GW (G0W0 from r2SCAN) run on orthorhombic MgAl₂O₄ in #63, P-on-Mg substitution (PMg), 1 out of 10 finished: calculated largest energy gap near the Fermi level = 3.857 eV, calculated HOMO-LUMO energy gap ΔE_HL = 3.857 eV
DFT-HSE06 run on tetragonal Nb₈Mn in #139, (100) surface, 9.7-Å-thick slab finished: WF = 3.68 eV
DFT (LDA) run on trigonal ordered GaSe₀.₃₇₅S₀.₆₂₅ in #156, neutral Se vacancy (VSe) (site 2 of 3), 48-atom supercell finished: calculated largest energy gap near the Fermi level = 0.602 eV, calculated HOMO-LUMO energy gap ΔE_HL = 0.602 eV
BEEF-vdW run on monoclinic ordered Ba₀.₂Sr₀.₈O in #12, (010) surface, 7.3-Å-thick slab (remark: doubtful: it includes the strain energy of another functional's geometry) finished: E_surf = 1.05 J/m2
DFT-HSE06 run on rhombohedral Ir₂PdSn₄ in #166, Pb-on-Sn substitution (PbSn) (6-fold site), 1 out of 16 finished: density of states within about 0.4 eV of the Fermi energy = 0.344 states/eV per atom
MACE-MPA-0 (machine-learned potential) run on monoclinic ordered Sr₀.₅Ca₀.₅O₃ in #5 finished: cell volume per atom = 13.7 A^3/atom
mBEEF run on TaNbSi, (110)-cut slab, approximately 9 Å in thickness, {112}-oriented with respect to the parent tetragonal axes finished: density of states within about 0.2 eV of the Fermi energy = 0.682 states/eV per atom
mBEEF run on monoclinic LaRuSi₂ in #11 finished: density of states within about 0.4 eV of the Fermi energy = 0.394 states/eV per atom
r2SCAN+rVV10 run on FeAl6 in Cmcm, Mn substituting for Fe, 1 in 4 finished: substitutional energy = -0.04 eV
WC run on orthorhombic Ba₂Lu₂O₅ in #46 finished: calculated largest energy gap near the Fermi level = 2.317 eV, calculated HOMO-LUMO energy gap ΔE_HL = 2.317 eV
PET-MAD-S 1.6 (machine-learned potential) run on orthorhombic Pd₈TaIn₇ in #65, middle dopant pair finished: pair interaction energy (negative = attractive) = 0.112 eV
DFT-PBEsol run on orthorhombic Hf₃RhCo₂ in #65, (010) surface, 13.4-Å-thick slab finished: WF = 3.89 eV